Calculated properties

Calculations on phosphorus replacing silicon paired with boron replacing silicon in zircon-type HfSiO4 (charge 0, Cs symmetry, local vibrational mode: the highest of 6) with r²SCAN (remark: may lie within the host's longitudinal optical band) yield a mode kinetic energy fraction on the defect P of 0.31, a kinetic energy distribution (KED) fraction for the most strongly contributing of 4 O atoms located 1.54 Å from the defect P of 0.15, a KE(O)/KE(mode) for O at 1.54 Å from defect P (2nd highest ratio of 4 such atoms) of 0.12, a fraction of the mode's kinetic energy on an O atom 1.54 Å from the defect's P (3rd largest fraction among 4 such atoms) of 0.10, a 4th largest fractional contribution to the kinetic energy of the mode among the 4 oxygen atoms 1.54 Å from the defect's phosphorus atom of 0.10 and a tilt of the defect P atom's oscillation direction away from the c-axis of 3 degrees. Calculations on a phosphorus antisite on the indium site in zinc-blende InP [F-43m] (charge +1, Td symmetry, local vibrational mode: the 3rd highest of 4, mostly of atoms other than the defect's P, in a phonon gap) with r²SCAN (remark: the structure changed as it relaxed; the cell may be too small; less sure, as it changed much with one k-point) yield a mode kinetic energy fraction on the largest contributor of the 3 P neighbors 2.35 Å from the defect's P of 0.25, a 2nd largest fractional contribution to the kinetic energy of the mode among the 3 phosphorus atoms 2.35 Å from the defect's phosphorus atom of 0.22, a 3rd largest fractional contribution to the kinetic energy of the mode among the 3 phosphorus atoms 2.35 Å from the defect's phosphorus atom of 0.22 and a modal kinetic energy fraction (one P at 2.36 Å from the defect P) of 0.21. Calculations on an oxygen vacancy defect paired with phosphorus replacing germanium in alpha-quartz GeO2 [P3121] (charge -1, C1 symmetry, local vibrational mode: the 7th highest of 7, in a phonon gap) with r²SCAN yield a normalised kinetic energy distribution (KED) weight of the Ge atom contributing less to the mode out of 2 nearby of 0.04. With r²SCAN, we obtain for an interstitial hydrogen atom paired with an arsenic vacancy defect in cubic BAs [F-43m] (charge +1, C3v symmetry, local vibrational mode: the highest of 3 found about its light atoms, mainly a stretch of B-H) a mode kinetic energy fraction on the defect H of 0.92, a fractional contribution to the mode kinetic energy from a B neighbour 1.20 Å away from the H of the defect of 0.08 and a displacement angle θ relative to ⟨111⟩ (defect H) of 0 degrees. With r²SCAN, we obtain for an oxygen interstitial paired with silicon replacing yttrium in bixbyite Y2O3 (charge -1, C1 symmetry, local vibrational mode: the 4th highest of 5 found about its light atoms) a fractional contribution to the kinetic energy of the mode from one oxygen atom located 1.66 Å from the defect silicon of 0.39, a mode kinetic energy fraction on O at 1.65 Å from the defect Si atom (higher value of 2 such neighbors) of 0.29, a kinetic energy distribution (KED) fraction for the more weakly contributing of 2 O atoms located 1.65 Å from the defect Si of 0.17 and a mode kinetic energy fraction on the defect Si of 0.12. Calculations on tantalum replacing tungsten paired with oxygen replacing selenium in 2H-WSe2 [P63/mmc] (2H polytype, at the measured lattice, charge -1, Cs symmetry, local vibrational mode: the 2nd highest of 4) with r²SCAN yield a mode kinetic energy fraction on the defect O of 0.96, a fractional contribution to the mode kinetic energy from a W neighbour 2.07 Å away from the O of the defect of 0.02 and a tilt of the defect O atom's oscillation direction away from the c-axis of 90 degrees. Calculations on a vacancy of Al next to interstitial H in zinc-blende AlAs [F-43m] (charge 0, C3v symmetry, local vibrational mode: the highest of 2, mainly a stretch of As-H) with r²SCAN (remark: the ground state's spin is unsure) yield a mode kinetic energy fraction on the defect H of 0.99 and a displacement angle θ relative to ⟨111⟩ (defect H) of 0 degrees. With r²SCAN, we obtain for an interstitial hydrogen atom paired with a sulfur vacancy defect in cubic ZnS (charge +1, C2v symmetry, local vibrational mode: the highest of 3, an asymmetric Zn-H-Zn stretch) a mode kinetic energy fraction on the defect H of 0.99 and a displacement angle θ relative to ⟨110⟩ (defect H) of 0 degrees. Calculations on N on As's site next to Si on As's site in zinc-blende GaAs [F-43m] (charge -1, Cs symmetry, local vibrational mode: the 3rd highest of 6) with r²SCAN yield a mode kinetic energy fraction on the defect N of 0.93 and a displacement angle θ relative to ⟨111⟩ (defect N) of 14 degrees. Calculations on an interstitial hydrogen atom paired with magnesium replacing aluminum in w-AlN (charge 0, Cs symmetry, local vibrational mode: the 2nd highest of 3, a bend or wag of H across its bond to N) with r²SCAN yield a mode kinetic energy fraction on the defect H of 0.88 and a tilt of the defect H atom's oscillation direction away from the c-axis of 25 degrees. Calculations on carbon replacing sulfur in 2H-WS2 [P63/mmc] (2H polytype, at the measured lattice, charge -2, C3v symmetry, local vibrational mode: the 3rd highest of 3, mostly of atoms other than the defect's C, in a phonon gap) with r²SCAN yield a fraction of the mode's kinetic energy on a W atom 2.03 Å from the defect's C atom (largest fraction among 3 such atoms) of 0.28, a 2nd highest kinetic energy distribution (KED) fraction among the 3 tungsten atoms 2.03 Å from the defect's carbon of 0.27 and a fraction of the mode's kinetic energy on a W atom 2.03 Å from the defect's C atom (3rd largest fraction among 3 such atoms) of 0.26. With r²SCAN, we obtain for tin replacing zinc paired with silicon replacing zinc in wurtzite ZnO (charge +2, Cs symmetry, local vibrational mode: the 3rd highest of 6) a mode kinetic energy fraction on the defect Si of 0.43, a fractional contribution to the kinetic energy of the mode from one oxygen atom located 1.67 Å from the defect silicon of 0.23, a mode kinetic energy fraction on O at 1.66 Å from the defect Si atom (higher value of 2 such neighbors) of 0.18, a kinetic energy distribution (KED) fraction for the more weakly contributing of 2 O atoms located 1.66 Å from the defect Si of 0.13 and a tilt of the defect Si atom's oscillation direction away from the c-axis of 68 degrees. With r²SCAN, we obtain for gallium replacing silicon paired with a carbon antisite on the silicon site in 4H-SiC [P63mc] (4H polytype, charge -1, Cs symmetry, local vibrational mode: the 2nd highest of 4, mostly of atoms other than the defect's C, in a phonon gap) a modal kinetic energy fraction (one C at 1.62 Å from the defect C) of 0.16, a mode kinetic energy fraction on the largest contributor of the 3 C neighbors 1.69 Å from the defect's C of 0.16, a 2nd largest fractional contribution to the kinetic energy of the mode among the 3 carbon atoms 1.69 Å from the defect's carbon atom of 0.12, a fractional contribution to the mode kinetic energy from a C atom in the neighbourhood of the defect of 0.10, a 3rd largest fractional contribution to the kinetic energy of the mode among the 3 carbon atoms 1.69 Å from the defect's carbon atom of 0.08 and a mode kinetic energy fraction on the defect C of 0.05. Calculations on tin replacing gallium paired with boron replacing gallium in wurtzite GaN (charge +1, C1 symmetry, local vibrational mode: the 2nd highest of 7) with r²SCAN (remark: may lie within the host's longitudinal optical band) yield a mode kinetic energy fraction on the defect B of 0.35, a fractional contribution to the kinetic energy of the mode from one nitrogen atom located 1.63 Å from the defect boron of 0.14, a fractional contribution to the kinetic energy of the mode from one nitrogen atom located 1.70 Å from the defect boron of 0.08, a fractional contribution to the kinetic energy of the mode from one nitrogen atom located 1.65 Å from the defect boron of 0.05, a fractional contribution to the kinetic energy of the mode from one nitrogen atom located 1.67 Å from the defect boron of 0.04 and a tilt of the defect B atom's oscillation direction away from the c-axis of 35 degrees. With r²SCAN, we obtain for yttrium replacing calcium paired with oxygen replacing fluorine in fluorite CaF2 (charge 0, C3v symmetry, local vibrational mode: the 2nd highest of 2, 2-fold degenerate) (remark: may lie within the host's longitudinal optical band) a mode kinetic energy fraction on the defect O of 0.50, a kinetic energy distribution (KED) fraction for the most strongly contributing of 3 F atoms located 2.75 Å from the defect O of 0.02, a KE(F)/KE(mode) for F at 2.75 Å from defect O (2nd highest ratio of 3 such atoms) of 0.02, a fractional contribution to the kinetic energy of the mode from one fluorine atom located 2.84 Å from the defect oxygen of 0.02, a mode kinetic energy fraction on F at 2.85 Å from the defect O atom (higher value of 2 such neighbors) of 0.02 and a fractional contribution to the mode kinetic energy from a Ca neighbour 2.29 Å away from the O of the defect of 0.02. Calculations on Si on In's site next to Ti on In's site in bixbyite In2O3 [Ia-3] (charge +2, C1 symmetry, local vibrational mode: the 3rd highest of 5 found about its light atoms) with r²SCAN yield a mode kinetic energy fraction on the defect Si of 0.44, a mode kinetic energy fraction on O at 1.69 Å from the defect Si atom (higher value of 2 such neighbors) of 0.28, a fractional contribution to the kinetic energy of the mode from one oxygen atom located 1.70 Å from the defect silicon of 0.10, a kinetic energy distribution (KED) fraction for the more weakly contributing of 2 O atoms located 1.69 Å from the defect Si of 0.07 and a displacement angle θ relative to ⟨110⟩ (defect Si) of 16 degrees. With r²SCAN, we obtain for an interstitial oxygen atom paired with silicon at a substitutional site in alpha-Ge (at the measured lattice, charge 0, Cs symmetry, local vibrational mode: the 4th highest of 4, an asymmetric Ge-Si-Ge stretch) a mode kinetic energy fraction on the defect Si of 0.79, a fraction of the mode's kinetic energy on a Ge atom 2.38 Å from the defect's Si atom (larger fraction of 2 such atoms) of 0.10, a lower of the kinetic energy distribution (KED) fractions for the 2 germanium atoms 2.38 Å from the defect's silicon of 0.10 and a displacement angle θ relative to ⟨110⟩ (defect Si) of 1 degrees. With r²SCAN, we obtain for B on Ge's site next to a vacancy of Si in zinc-blende SiGe [F-43m] (an ordered alloy, charge 0, C3v symmetry, local vibrational mode: the 3rd highest of 3, 2-fold degenerate, in a phonon gap) (remark: may depend on the cell's size and k-points) a squared amplitude of the normalized mass-weighted eigenvector on a nearby Ge atom (3rd largest value among 6 such atoms) of 0.04, a normalized kinetic energy distribution (KED) weight of the Ge atom contributing 4th most to the mode out of 6 nearby of 0.04, a normalized kinetic energy distribution (KED) weight of the Ge atom contributing 5th most to the mode out of 6 nearby of 0.03 and a normalized kinetic energy distribution (KED) weight of the Ge atom contributing 6th most to the mode out of 6 nearby of 0.03. With r²SCAN, we obtain for an interstitial hydrogen atom paired with aluminum replacing titanium in tetragonal TiSrO3 (charge 0, C1 but nearly Cs symmetry, local vibrational mode: the 2nd highest of 3, a bend or wag of H across its bond to O) (remark: the perfect host has unstable modes in r2SCAN) a mode kinetic energy fraction on the defect H of 0.97 and a tilt of the defect H atom's oscillation direction away from the c-axis of 89 degrees. Calculations on an interstitial hydrogen atom paired with an oxygen vacancy defect in o-HfO2 [Pca21] (charge -3, at a 3-fold site of O, C1 symmetry, local vibrational mode: the highest of 3) with r²SCAN (remark: the structure may be metastable in r2SCAN) yield a mode kinetic energy fraction on the defect H of 0.99. With r²SCAN, we obtain for an interstitial hydrogen atom in cuprite Cu2O (charge +1, Cs symmetry, local vibrational mode: the 2nd highest of 6 found about its light atoms, a bend or wag of H across its bond to O) (remark: the structure may be metastable in r2SCAN) a mode kinetic energy fraction on the defect H of 0.93, a fractional contribution to the kinetic energy of the mode from one oxygen atom located 0.98 Å from the defect hydrogen of 0.06 and a displacement angle θ relative to ⟨110⟩ (defect H) of 26 degrees. With r²SCAN, we obtain for oxygen replacing sulfur paired with fluorine replacing sulfur in 2H-MoS2 [P63/mmc] (2H polytype, at the measured lattice, charge 0, Cs symmetry, local vibrational mode: the 3rd highest of 4) a mode kinetic energy fraction on the defect O of 0.89, a fractional contribution to the mode kinetic energy from a Mo neighbour 2.02 Å away from the O of the defect of 0.05 and a tilt of the defect O atom's oscillation direction away from the c-axis of 88 degrees. With r²SCAN, we obtain for Al on Si's site next to a vacancy of N in β-Si3N4 [P63/m] (charge -1, Cs symmetry, local vibrational mode: the 2nd highest of 2, mostly of atoms other than the defect's Al, in a phonon gap) a mode kinetic energy fraction on N at 1.88 Å from the defect Al atom (higher value of 2 such neighbors) of 0.45, a mode kinetic energy fraction on the top contributor of 3 nearby Si atoms of 0.10, a kinetic energy distribution (KED) fraction for the more weakly contributing of 2 N atoms located 1.88 Å from the defect Al of 0.09, a squared amplitude of the normalised mass-weighted eigenvector on a nearby Si atom (2nd largest value among 3 such atoms) of 0.08, a mode kinetic energy fraction on the defect Al of 0.04 and a fractional contribution to the kinetic energy of the mode from one nitrogen atom located 1.90 Å from the defect aluminum of 0.03. With r²SCAN, we obtain for an interstitial hydrogen atom paired with silicon replacing aluminum in θ-Al2O3 (charge 0, C1 symmetry, local vibrational mode: the 2nd highest of 3) a mode kinetic energy fraction on the defect H of 0.97. Calculations on a zirconium vacancy defect paired with silicon replacing zirconium in monoclinic ZrO2 [P21/c] (charge -4, C1 symmetry, local vibrational mode: the highest of 3, mainly a stretch of O-Si) with r²SCAN yield a mode kinetic energy fraction on O at 1.58 Å from the defect Si atom (higher value of 2 such neighbors) of 0.49, a mode kinetic energy fraction on the defect Si of 0.37 and a kinetic energy distribution (KED) fraction for the more weakly contributing of 2 O atoms located 1.58 Å from the defect Si of 0.11. Calculations on indium replacing cadmium paired with chlorine replacing tellurium in zinc-blende CdTe (charge 0, C3v symmetry, local vibrational mode: the only one, 2-fold degenerate) with r²SCAN (remark: may lie within the host's longitudinal optical band) yield a fraction of the mode's kinetic energy on a Cd atom 2.75 Å from the defect's Cl atom (3rd largest fraction among 3 such atoms) of 0.10. With r²SCAN, we obtain for a nitrogen antisite on the oxygen site paired with boron replacing silicon in sinoite (Si2N2O) (charge +2, C1 symmetry, local vibrational mode: the highest of 2, shared by the defect's B and N) (remark: the ground state's spin is unsure) a mode kinetic energy fraction on the defect B of 0.52, a fractional contribution to the kinetic energy of the mode from one nitrogen atom located 1.38 Å from the defect boron of 0.24, a mode kinetic energy fraction on the defect N of 0.12, a mode kinetic energy fraction on N at 1.28 Å from the defect's N of 0.07 and a fractional contribution to the kinetic energy of the mode from one nitrogen atom located 1.46 Å from the defect boron of 0.02. Calculations on iron replacing gallium paired with beryllium replacing gallium in β-Ga2O3 (charge +1, at a 4-fold site of Ga and a 6-fold site of Ga, C1 symmetry, local vibrational mode: the highest of 2) with r²SCAN yield a mode kinetic energy fraction on the defect Be of 0.69, a mode kinetic energy fraction on O at 1.57 Å from the defect Be atom (higher value of 2 such neighbors) of 0.14 and a kinetic energy distribution (KED) fraction for the more weakly contributing of 2 O atoms located 1.57 Å from the defect Be of 0.13. Calculations on a carbon interstitial paired with a carbon interstitial in diamond (C) (charge -1, C1 symmetry, local vibrational mode: the 7th highest of 9 found about its light atoms) with r²SCAN yield a kinetic-energy weight of the mode on the defect C more distant from its closest C of 0.22, a normalised kinetic energy distribution (KED) weight of the C atom contributing more to the mode out of 2 nearby of 0.16, a normalised kinetic energy distribution (KED) weight of the C atom contributing less to the mode out of 2 nearby of 0.14, a modal kinetic energy fraction (one C at 1.42 Å from the defect C) of 0.10, a modal kinetic energy fraction (one C at 1.43 Å from the defect C) of 0.08 and an angle of the motion from a ⟨100⟩ direction for the defect's C with the longer distance to its nearest C of 20 degrees. Calculations on an interstitial hydrogen atom paired with lanthanum replacing hafnium in hafnium zirconium oxide HfZrO4 [Pc] (polar orthorhombic phase, Hf and Zr in alternate (001) planes, charge -2, C1 symmetry, local vibrational mode: the 2nd highest of 3) with r²SCAN yield a mode kinetic energy fraction on the defect H of 0.95 and a fractional contribution to the kinetic energy of the mode from one oxygen atom located 2.27 Å from the defect hydrogen of 0.03. Calculations on oxygen replacing phosphorus paired with nitrogen replacing phosphorus in zinc-blende GaP (charge -1, C1 symmetry, local vibrational mode: the highest of 5) with r²SCAN (remark: the cell may be too small) yield a mode kinetic energy fraction on the defect N of 0.87, a mode kinetic energy fraction on the defect O of 0.05, a fractional contribution to the mode kinetic energy from a Ga neighbour 2.02 Å away from the N of the defect of 0.03 and a displacement angle θ relative to ⟨111⟩ (defect N) of 9 degrees.